tricarbonyl(1,3-cyclohexadiene)ruthenium adsorbed on bare Ru(0001), coverage 0.99 per nm², intact | vdW-DF2 (remark: at best metastable, as a reacted form is lower in r2SCAN+rVV10) | shortest bond from adsorbate C to surface Ru: 2.06 Å